PBEsol on HSE06 geometries run on antiferrodistortive strontium titanate, Na on the Sr site paired with Na on the Sr site (Na_Sr–Na_Sr), q = -1, S = 1/2, approximately C1 symmetry (remark: this charge is never the stable one; some of the distortion may be the host's own) finished: net spin on all the Na atoms = 0.00 electrons, net spin on all the O atoms = 1.09 electrons, net spin on all the Sr atoms = -0.01 electrons, net spin on all the Ti atoms = -0.08 electrons